Computed values

Formula, System, Theory, Remark, Result
bare monoclinic HfO2(-111), "one impact of a neutral 25 eV H atom, incident along the normal, aimed at a point 0.1 Å from the highest Hf atom, on a line that passes 1.69 Å from O at the top and 0.10 Å from Hf 0.9 Å below the top, slab at 0 K", PBEsol molecular dynamics, "not checked against measurements; one trajectory, not a mean", number of the slab's bonds left broken 0.00
a-SiO2 with a surface OH coverage of 4.1 per nm², "reaction O-H* + SiMe3Cl → O-SiMe3* + HCl (SiMe3Cl = chlorotrimethylsilane), cell footprint 1.45 nm²", r2SCAN+rVV10, one patch of a glass that a learned potential made; the slab has a lower form, Bader charge of the reacting Si atom at the transition state 2.90 e; Bader charge of the reacting Cl atom at the transition state -0.73 e
"metal–ferroelectric–metal stack (P4mm BaTiO3 (001) film, NiAl (001) electrodes with Ni termination, short-circuited)", "TiO2-terminated film of 17 cation planes, NiAl electrodes (CsCl structure) coherently strained to the film, sharp interfaces, monodomain", LDA on r2SCAN+rVV10 geometries, "not checked against measurements; carriers spilled into the film in r2SCAN+rVV10, so barriers and fields reflect a pinned band edge, not the interface", out-of-plane electric field in the film (negative if it opposes the polarization) -0.9 MV/cm
gaseous CuCl(CNMe), name: chloro(methyl isocyanide)copper, ωB97X-D3(BJ), -, zero-point energy 1.336 eV; lowest harmonic wavenumber 54 cm-1; highest harmonic wavenumber 3182 cm-1
isolated neutral Sc–Os diatomic system, "collision: head-on, energy: CM frame, electronic state: lowest found", scalar-relativistic MP2, "not checked against measurements; lacks spin-orbit coupling, which matters here", distance of closest approach (at 100 eV) 1.046 Å
"8-cation-layer CeO2(110) slab (fluorite, Fm-3m) in vacuum", "4 H2O(ads) per side per cell, cell area 42 Å²", r2SCAN+rVV10, not checked against measurements, "mean cation Bader charge in cation layer 1 (counted from the surface, mean of both faces) 2.44 e; mean cation Bader charge in cation layer 2 (counted from the surface, mean of both faces) 2.39 e; mean cation Bader charge in cation layer 3 (counted from the surface, mean of both faces) 2.39 e; mean cation Bader charge in cation layer 4 (counted from the surface, mean of both faces) 2.38 e"
a free-standing (101) film of 8 cation layers cut from polar orthorhombic (Pca21) Hf0.5Zr0.5O2, "polar axis c, Hf and Zr in alternate planes, with 1 × (F⁻ added on the positive face and O replaced by F on the negative face) per 37 Å² cell", r2SCAN+rVV10, not checked against measurements; the k-mesh can miss a band edge, ionisation energy (polarization's positive face) 6.93 eV; ionisation energy (polarization's negative face) 7.44 eV; electron affinity (polarization's positive face) 2.76 eV; electron affinity (polarization's negative face) 3.27 eV; calculated band gap (counting any surface states) 4.17 eV
RuCp2 adsorbed on amorphous InGaZnO4 with 6.9 OH per nm², "adsorbed without dissociation, 0.86/nm²", r2SCAN+rVV10, "one small patch, and a learned potential made the glass; the surface is metastable, as it has a lower form", net Bader charge on the adsorbate 0.04 e; vacuum level shift on adsorption -0.33 eV